compound & space group & case & theory & remark & result \\
\hline
MgLa4Cu & P4/mmm & Au substituting for Mg, 25% Au & DFT-r2SCAN & - & density of states N(E) averaged over approximately EF ± 0.4 eV 1.087 states/eV per atom \\
Hf4SiC2 & P21/m & neutral Hf vacancy (3-fold site), 28-atom cell & r2SCAN+SOC & - & density of states N(E) averaged over approximately EF ± 0.4 eV 0.408 states/eV per atom \\
Mn₂Pd₇Sn₃ & I4/mmm & neutral missing Pd atom (VPd) (next to 8 Pd and 6 Sn), 24-atom host supercell & DFT-PBEsol & doubtful: it relaxed to a cell whose proportions differ from the given one's by over 8% & density of states N(E) averaged over approximately EF ± 0.4 eV 0.493 states/eV per atom; spin polarization P close to the Fermi level -16.75 %; net spin magnetisation per cell 16.77 μ_B; maximum spin magnetic moment on a single atom 3.971 μ_B \\
Nb₄NiPt & P4mm & - & HISS & - & density of states N(E) averaged over approximately EF ± 0.4 eV 0.648 states/eV per atom; formation energy referenced to the P4/nmm phases of Nb₂Pt and Nb₂Ni -7.334 meV per atom \\